Simulation summary

* cubic LaRhTe in F-43m: DFT-PBEsol direction-averaged hole mass mh (harmonic mean) 0.212 m_0, Voigt–Reuss–Hill shear modulus 35.60 GPa, Young's modulus (Voigt–Reuss–Hill average) 95.32 GPa, elastic modulus C11 177.2 GPa, elastic modulus C12 59.04 GPa
* Sn2Sb2Te5 in P-3m1: r2SCAN+rVV10 direction-averaged hole mass mh (harmonic mean) 0.109 m_0
* orthorhombic MgHg3S2Se2 in Fmm2: DFT-r2SCAN direction-averaged hole mass mh (harmonic mean) 0.183 m_0
* monoclinic Cs2Na3LiAsP in Pm: DFT (LDA) direction-averaged hole mass mh (harmonic mean) 1.004 m_0, energy relative to the composition-weighted average of Cs2Na3LiAs2 and Cs2Na3LiP2 in their Pm forms 2.319 meV per atom
* orthorhombic MgCd2Zn2Se5 in Imm2: DFT-r2SCAN direction-averaged hole mass mh (harmonic mean) 0.372 m_0, Voigt–Reuss–Hill shear modulus 20.03 GPa, Young's modulus (Voigt–Reuss–Hill average) 53.69 GPa, Poisson's ratio (Voigt–Reuss–Hill average) 0.340, longitudinal wave velocity of the polycrystalline aggregate 4.070 km/s
* tetragonal AgCu2VSe4 in P-42m: TM direction-averaged hole mass mh (harmonic mean) 0.602 m_0
* monoclinic Ba5Sb2P2 in Cc: MS-PBEl direction-averaged hole mass mh (harmonic mean) 0.699 m_0, energy relative to the composition-weighted average of Ba5P4 and Ba5Sb4 in their Cmce forms 30.79 meV per atom
* LiH2I in Pmmn: DFT-r2SCAN (remark: doubtful) direction-averaged hole mass mh (harmonic mean) 0.757 m_0
* CsNaS in P-6m2: WC direction-averaged hole mass mh (harmonic mean) 0.771 m_0
* orthorhombic ZnV2O6 in Amm2: WC (remark: doubtful) direction-averaged hole mass mh (harmonic mean) 4.342 m_0
* monoclinic ordered In0.5Ga0.5S in C2/c: DFT-r2SCAN direction-averaged hole mass mh (harmonic mean) 0.625 m_0
* rhombohedral ordered In0.625Al0.375P in R3m: HLE17 direction-averaged hole mass mh (harmonic mean) 0.336 m_0
* orthorhombic CaAlGaSe4 in Ama2: rev-vdW-DF2 (remark: doubtful) direction-averaged hole mass mh (harmonic mean) 0.608 m_0
* cubic NbIrPb in F-43m: DFT-r2SCAN (remark: doubtful) direction-averaged hole mass mh (harmonic mean) 0.688 m_0
* hexagonal LiSrSb in P-6m2: DFT-PBEsol direction-averaged hole mass mh (harmonic mean) 0.398 m_0, Voigt–Reuss–Hill shear modulus 24.16 GPa, Young's modulus (Voigt–Reuss–Hill average) 58.70 GPa, elastic modulus C11 80.29 GPa, elastic modulus C12 19.69 GPa
* orthorhombic Sn2CN4 in Aea2: optB88-vdW (remark: doubtful) direction-averaged hole mass mh (harmonic mean) 2.210 m_0
* hexagonal TlBr2I in P6_3/mmc: MVS direction-averaged hole mass mh (harmonic mean) 1.524 m_0
* orthorhombic LiGaSSe in I2_12_12_1: DFT-PBEsol direction-averaged hole mass mh (harmonic mean) 0.511 m_0, Voigt–Reuss–Hill shear modulus 19.53 GPa, Young's modulus (Voigt–Reuss–Hill average) 50.80 GPa, Poisson's ratio (Voigt–Reuss–Hill average) 0.300, longitudinal wave velocity of the polycrystalline aggregate 4.322 km/s
* tetragonal TlHSe in I4mm: DFT (LDA) direction-averaged hole mass mh (harmonic mean) 0.309 m_0
* rhombohedral Rh4Bi4SeS3 in R3: DFT-PBEsol direction-averaged hole mass mh (harmonic mean) 0.346 m_0, Voigt–Reuss–Hill shear modulus 63.64 GPa, Young's modulus (Voigt–Reuss–Hill average) 163.6 GPa, largest normal-mode wavenumber at the simulation cell's Brillouin-zone center 303.5 cm-1, energy relative to the composition-weighted average of RhBiSe and RhBiS in their P213 forms 6.806 meV per atom, Poisson's ratio (Voigt–Reuss–Hill average) 0.285
* KRb2InF4 in Pm: DFT (LDA) direction-averaged hole mass mh (harmonic mean) 1.040 m_0
* orthorhombic HfSn2GeO8 in Cmm2: GAM direction-averaged hole mass mh (harmonic mean) 1.714 m_0
* tetragonal La2SiO5 in I4_1/amd: mBEEF (remark: doubtful) direction-averaged hole mass mh (harmonic mean) 2.942 m_0
* cubic MgK2ZnH6 in Fm-3m: MS-PBEl direction-averaged hole mass mh (harmonic mean) 0.537 m_0